First-principles data

Randomly placed Zn atoms on Mo sites in Mo (Im-3m) (6.0 per 100 lattice sites) was studied in GGA-PBEsol, where its minimum interatomic distance r$_{min}$ for Zn-Zn pairs equals 2.62 Å, its shortest Zn–Mo distance equals 2.66 Å and its minimum interatomic distance r$_{min}$ for Mo-Mo pairs equals 2.62 Å.
Nitrogen substituting for oxygen neighboring zirconium substituting for aluminum in α-Al$_{2}$O$_{3}$ (charge -1, spin 1/2, about C1 symmetry, nucleus: O with 3 Al at 1.81 to 2.04 Å and 1 Zr at 2.22 Å, 2.22 Å from the atom with the most spin) was studied in HSE06 hybrid DFT, where its smallest-magnitude principal value of the ¹⁷O hyperfine tensor equals -4.87 MHz, its intermediate-magnitude principal value of the ¹⁷O hyperfine tensor equals -5.42 MHz, its ¹⁷O principal hyperfine coupling constant (largest in magnitude) equals -16.2 MHz and its core spin-polarisation contribution to A$_{iso}$(¹⁷O) equals 1.90 MHz.
An ordered alloy with As on 1 of 8 P sites in InP (F-43m) (neutral In8P7As cell of symmetry F-43m, in shear on (111) along [11-2], other stresses relaxed) was studied in r2SCAN meta-GGA, where its strain energy at 1.4% shear strain equals 0.4 meV atom⁻¹, its strain energy at 3.5% shear strain equals 2.5 meV atom⁻¹, its strain energy at 7% shear strain equals 9.8 meV atom⁻¹, its strain energy at 10.5% shear strain equals 21.1 meV atom⁻¹, its strain energy at 14% shear strain equals 36.1 meV atom⁻¹ and its strain energy at 17.5% shear strain equals 54.1 meV atom⁻¹.
The band of the O-H stretch of weakly hydrogen-bonded OH bonded to Si (the lower in wavenumber of 2 such; one mode per cell) at the reacting site after the step O-SiMe3* + AlMe3 → O-AlMe2* + SiMe4 (earlier: SiMe3(NMe2) binds at O-H and loses NMe2 as HNMe2) on α-cristobalite SiO$_{2}$(101) surface with 4.9 single silanol groups per nm² (1.6 nm² surface cell) was studied in r2SCAN+rVV10 (remark: the product may have lower forms), where its average length of the bonds undergoing the stretching vibration equals 0.966 Å, its longitudinal Cartesian force constant between the bonded atoms equals 47.3 eV/Å² and its H-bond contact distance between H and C equals 2.28 Å.
Within HSE06 hybrid DFT, a substitutional bismuth impurity neighboring interstitial oxygen in diamond-cubic Ge (total magnetic moment 1 μB for q = 0 and 0 μB for q = -1) (remark: one charge is never the lowest (negative U); the pair isn't bound at some charges) is found to have a ΔQ (0/-1) of 4.55 amu^½ Å and a maximum atomic displacement between charge states 0 and -1 of 0.41 Å.
Within r2SCAN+rVV10//rev-vdW-DF2, the reaction Al(CH3)2(Cp)* → Al(CH3)2* + (Cp)* on Al/Ni-terminated NiAl(110) (remark: the same calculation in rev-vdW-DF2 missed its lab check; an adsorbate's ring lies on the surface, and has nearly left its metal; no saddle was found on the path) is found to have a proposed-path barrier height above the adsorbed initial state of 0.10 eV.
Within LAK ΔSCF on r2SCAN geometries, an In atom (with a share of the trapped electrons; neighbours O at 2.11, 2.20, 2.24 and 2.33 Å; nearest metal In at 2.66 Å; 3.5 Å from the defect) at interstitial H (charge -1; as a hydroxyl; nearest metals Ga at 2.3 Å, Ga at 2.6 Å, In at 2.6 Å, Ga at 2.6 Å and In at 2.7 Å) in amorphous oxide of In and Ga in the atomic ratio 1:1 (remark: not checked against measurements; a learned potential made the glass; metals trap two of the electrons, and in HSE06 such forms are almost never as stable as charge +1; includes a lasting rearrangement of the glass; without the cell's charged background, about 0.2 eV higher per unit of positive charge) is found to have an In 3d core-level shift (CLS) from the mean In binding energy in the pristine film of -0.48 eV.
Within HSE06+rVV10 on r2SCAN+rVV10 geometries, one V atom on suspended single-layer 1H-MoTe$_{2}$ with one O substituting for Te on the upper side (remark: the same calculation in r2SCAN+rVV10 missed its lab check) is found to have a binding energy at the most stable site, relative to the free atom (positive = bound) of 3.59 eV, an E$_{TS}$ (through-sheet penetration, free atom = 0) of -0.91 eV, a ΔE at the most stable site, relative to an adatom on the defect-free sheet of -1.95 eV and an energy relative to an adatom on the pristine sheet at the transition state for passing through of 0.73 eV.
Interstitial rhodium ($\mathrm{Rh_{i}}$) diffusion in TaN (P$\bar{6}$2m) was studied in RPBE on r2SCAN geometries (remark: not checked against measurements), where its E$_{m}$ along [001] equals 2.57 eV, its upper limit on the migration energy for diffusion in all three dimensions equals 3.10 eV, its E$_{int}$ − E$_{min}$, with E$_{int}$ for the true interstitial and E$_{min}$ for the lowest-energy form, on a host site equals 0.79 eV and its migration barrier for purely interstitial diffusion, without occupying a host lattice site equals 1.77 eV.
Within HSE06 (partly with r2SCAN force constants) + T-matrix and Boltzmann transport, strontium substituting for silicon in zinc blende GeSi (F$\bar{4}$3m) (host modeled as ordered, neutral charge state, relaxed off-site geometry similar to Sr_i + neighboring vacancy, 1E20 defects/cc) (remark: the same calculation in r2SCAN missed its lab check; rough, as its electronic state depends on the k-points; the real, disordered material conducts heat much less well; rough, as an atom is too loosely held to be harmonic) is found to have an avg. phonon-defect scattering rate (ΔM only, f = 0.5 THz) of 0.0065 ns⁻¹, an avg. phonon-defect scattering rate (ΔM only, f = 1 THz) of 0.12 ns⁻¹, an avg. phonon-defect scattering rate (ΔM only, f = 1.5 THz) of 0.82 ns⁻¹, an avg. phonon-defect scattering rate (ΔM only, f = 2 THz) of 4.8 ns⁻¹, an avg. phonon-defect scattering rate (ΔM only, f = 3 THz) of 35 ns⁻¹ and an avg. phonon-defect scattering rate (ΔM only, f = 4 THz) of 16 ns⁻¹.
Within RPBE//rev-vdW-DF2, SiH3 adsorbed on Ru/Si-terminated CsCl-type RuSi(110) precovered with 16.5 Ru per nm² (supercell area of 0.97 nm²) (remark: the same calculation in rev-vdW-DF2 missed its lab check on clean surfaces; the program warned about an electronic state) is found to have a formation energy (reference species: SiH$_{4}$(g), H$_{2}$(g)) of -1.64 eV and an E$_{ads}$ − E$_{ads}$(clean surface), positive if weaker of -0.83 eV.
Within r2SCAN meta-GGA, an O atom (bonded to 2 In and 1 Ga; 2.18 Å from the defect) at an O vacancy with one H 4.3 Å away (charge +1; as H on metal; the missing O was bonded to 1 In and 2 Ga; the metals nearest to the vacant site are Ga at 1.9 Å, In at 2.0 Å, Ga at 2.3 Å, In at 2.9 Å and Ga at 3.5 Å) in amorphous oxide of In and Ga in the atomic ratio 1:2 (remark: such values missed their lab check; a learned potential made the glass) is found to have a ¹⁷O QCC (C_Q) of 5.46 MHz and an asymmetry η$_{Q}$ of the quadrupole coupling tensor of 0.55.
Within optB88-vdW//rev-vdW-DF2, SiH$_{2}$Cl$_{2}$* → SiH$_{2}$Cl* + Cl* on Co-precovered, Si-terminated CoSi$_{2}$(111) (5.4 Co/nm²) (supercell area of 1.12 nm²) (remark: not checked against measurements; an adsorbed state may be short-lived; it may split as it lands) is found to have an energy change of the surface reaction, each species adsorbed on its own of -0.26 eV.
Within r2SCAN on r2SCAN+rVV10 geometries, a surface O atom (bonded to 3 Hf, and to Mg of the adsorbate; 1.8 Å below the adsorbate-free surface's top heavy atom) beside the adsorbed product of the step O-H* + MgCp2 → O-Mg(C5H5)* + CpH on hydroxylated monoclinic HfO2(-111), with 2.3 terminal OH, 2.3 bridging OH and 2.3 H2O per nm² (coverage 0.76 per nm²) (remark: the product may have lower forms) is found to have a ground-state q$_{Bader}$(O) of -1.38 e and a Bader charge of O with the core hole (hole charge included) of -0.83 e.
Within BEEF-vdW on rev-vdW-DF2 geometries, an ordered monolayer of the silanetriol C7H10O3Si (O-H* + R-Si(OH)3 → O-Si(OH)2R* + H2O, R = benzyl) on 4H-SiC(0001), with one OH on each top Si atom (Γ = 4.88 molecules nm⁻², 2/cell) (remark: not checked against measurements; on the hexagonally stacked one of this polytype's two terraces; the silanes aren't cross-linked) is found to have a monolayer formation energy per molecule from the uncoated substrate and the vapor (negative values favorable) of 0.84 eV.
An O atom (bonded to 3 Ga; 3.98 Å from the defect) at interstitial H (charge -1; as a hydroxyl; nearest metals Zn at 2.5 Å, Ga at 2.5 Å, Zn at 2.6 Å, Ga at 2.8 Å and Ga at 3.0 Å) in amorphous oxide of Ga and Zn in the atomic ratio 5:1 was studied in HSE06 on r2SCAN geometries (remark: such values missed their lab check; a learned potential made the glass; metals trap two of the electrons), where its ¹⁷O QCC (C_Q) equals 5.58 MHz.
Within ωB97M-V//ωB97X-D3(BJ), the gas-phase protolysis Pt(CH3O)(MeCp)(CH3)2 + CH3OH → Pt(CH3O)2(MeCp)(CH3) + CH4 is found to have an Eckart tunneling correction factor for the highest transition state at 100 °C of 2.1, an Eckart tunneling correction factor for the highest transition state at 200 °C of 1.5, an Eckart tunneling correction factor for the highest transition state at 300 °C of 1.3 and an Eckart tunneling correction factor for the highest transition state at 400 °C of 1.2.
Within HSE06 hybrid DFT, zirconium substituting for gallium in 3C-GaP (most stable geometry for each charge state) (remark: not checked against measurements) is found to have an acceptor ionization energy (−1/0) of 1.97 eV, a dε(0/-1)/dP, referenced to the VBM of -3 meV/GPa and a ∂(E$_{CBM}$ − ε(0/-1))/∂P of -17 meV/GPa.
The reaction Hf* + 4 F* + 3 Hdmae(g) → Hf vacancy + HfF(dmae)3(g) + 3 HF(g) (dmae = 2-dimethylaminoethoxide) at a top Hf atom (originally bonded to 6 F; already out on the surface, 6.3 Å from its lattice site) on F-covered monoclinic HfO$_{2}$($\bar{1}$11), 18.3 F atoms/nm² (on a reconstructed surface, cell area 1.31 nm²) was studied in r2SCAN+rVV10 (remark: this method missed its lab check on which materials etch; the surface has many rebuilt forms, and lower ones may exist; the surface is metastable, as it has a lower form), where its total reaction energy per atom removed equals 2.43 eV.
Within RPBE//rev-vdW-DF2, the reaction TiCpCl3* + SiI3* → TiCpCl2* + SiClI3* on Si/Ti-terminated Ti5Si3(0001) (remark: this method puts whole depositions too far uphill; the program warned about an electronic state; an adsorbate's ring lies on the surface, and has nearly left its metal; an adsorbed state has a lower form, perhaps behind a barrier; a pose with a barely broken bond is lower) is found to have an energy change of the surface reaction, each species adsorbed on its own of 1.22 eV.
Ruthenium substituting for silicon in Ni$_{2}$Si (Pnma) was studied in optB86b-vdW on r2SCAN geometries (remark: not checked against measurements), where its solution energy of Ru relative to bulk Ru and bulk Si equals 2.99 eV.
SiHCl$_{2}$ on PF$_{3}$-covered, Si-terminated NiSi$_{2}$(111) (PF$_{3}$ coverage 1.7 nm⁻²) (supercell area of 1.15 nm²) was studied in rev-vdW-DF2 (remark: an adsorbed state may be short-lived), where its nearest-neighbor distance from adsorbate Si to surface Si equals 2.34 Å, its internal Cl-Si bond length of the adsorbate equals 2.08 Å and its internal Si-H bond length of the adsorbate equals 1.49 Å.
Within HSE06 hybrid DFT, interstitial Ni in bixbyite In2O3 (Ia-3) (charge +2, 2 unpaired electrons) is found to have an on-site force constant of Ni along the softest direction of 11.3 eV/Å², a middle eigenvalue of the on-site force-constant matrix of Ni of 11.3 eV/Å² and a Ni self-force constant along the stiffest principal axis of 11.7 eV/Å².
An O atom (neighbours Ga at 1.84 Å (which has 4 O), Ga at 1.97 Å (3 O), In at 2.14 Å (6 O); 2.52 Å from the defect) at an O vacancy with one H 2.6 Å away (charge -1; as H on metal; the missing O was bonded to 1 In and 2 Ga; the metals nearest to the vacant site are Ga at 1.4 Å, In at 1.9 Å, Ga at 2.1 Å, Zn at 3.1 Å and Ga at 3.4 Å) in amorphous multicomponent oxide with In, Ga and Zn cations in a mole ratio of 1:4:1 was studied in r2SCAN ΔSCF (remark: not checked against measurements; a learned potential made the glass; metals trap two of the electrons, and in HSE06 such forms are almost never as stable as charge +1; without the cell's charged background, about 0.2 eV higher per unit of positive charge), where its O 1s core-level shift (CLS) from the mean O binding energy in the pristine film equals -0.28 eV.